Calculated properties

With r2SCAN+rVV10, we obtain for rhombohedral Ca₃HfP₂Se₂ (R3̄m, no. 166) a net magnetization of 0.00 μ_B/atom.

Calculations on monoclinic ScTi₄N₄ (P2/c, no. 13) with r²SCAN yield a net magnetization of 0.00 μ_B/atom.

Calculations on tetragonal TiV₃W₆Hg₂ (P4/nmm, no. 129) with r²SCAN yield a net magnetization of 0.00 μ_B/atom.

With r²SCAN, we obtain for BaLa5ZnS5 (P4/nmm) a net magnetization of 0.00 μ_B/atom.

With r²SCAN, we obtain for tetragonal Ba₄Hf₃O₁₀ (I4/mmm, no. 139) a net magnetization of 0.00 μ_B/atom.

Calculations on Zr2Cd3 (R-3m) with GGA-PBEsol yield a net magnetization of 0.00 μ_B/atom.

Calculations on tetragonal Y₂MnIr₅B₂ (P4/mbm, no. 127) with r²SCAN yield a net magnetization of 0.00 μ_B/atom.

With r²SCAN, we obtain for Hf2TaW3 (P-3m1) a net magnetization of 0.00 μ_B/atom.

Calculations on trigonal BaMg₃₀B₄₂ (P3, no. 143) with r²SCAN yield a net magnetization of 0.00 μ_B/atom.

Calculations on HfPt2Zn (Fm-3m) with r²SCAN yield a net magnetization of 0.00 μ_B/atom.

With r²SCAN, we obtain for ScZr2PS4 (R-3m) a net magnetization of 0.00 μ_B/atom.

Calculations on monoclinic terbium sesquibromide (C2/m, no. 12) with r2SCAN+rVV10 (remark: 4f moments left out) yield a net magnetization of 0.00 μ_B/atom.

With r²SCAN, we obtain for monoclinic NaBaBiWO₆ (P2₁/m, no. 11) a net magnetization of 0.00 μ_B/atom.

Calculations on BiPt2P7F24 (R3m) with HSE06+D3 yield a net magnetization of 0.00 μ_B/atom.

Calculations on Bi3Sb2I5F10 (P-1) with r2SCAN+D4 yield a net magnetization of 0.00 μ_B/atom.

Calculations on monoclinic Li₅Mn₁₁O₂₄ (C2/m, no. 12) with r2SCAN+U (remark: the magnetic order is undecided) yield a net magnetization of 0.65 μ_B/atom.

Calculations on BaNiAs2O7 (P-1) with r2SCAN+U yield a net magnetization of 0.00 μ_B/atom.

Calculations on orthorhombic Na₂Zn₂TeO₆ (C222₁, no. 20) with r²SCAN yield a net magnetization of 0.00 μ_B/atom.

With r2SCAN+U, we obtain for tetragonal FeAlCrO₄ (P4₁22, no. 91) a net magnetization of 0.14 μ_B/atom.

Calculations on chalcopyrite AgInSe2 (I-42d) with r2SCANh yield a net magnetization of 0.00 μ_B/atom.

Calculations on Sc7Hf12ZrMo4N24 (C2) with r²SCAN yield a net magnetization of 0.00 μ_B/atom.

Calculations on rhombohedral Zr₅N₆ (R3̄m, no. 166) with r²SCAN yield a net magnetization of 0.00 μ_B/atom.

Calculations on tetragonal K₈Tl₃MgTaO₃F₁₂ (I4mm, no. 107) with r²SCAN yield a net magnetization of 0.00 μ_B/atom.

Calculations on MgVO2 (P2/m) with r²SCAN yield a net magnetization of 0.00 μ_B/atom.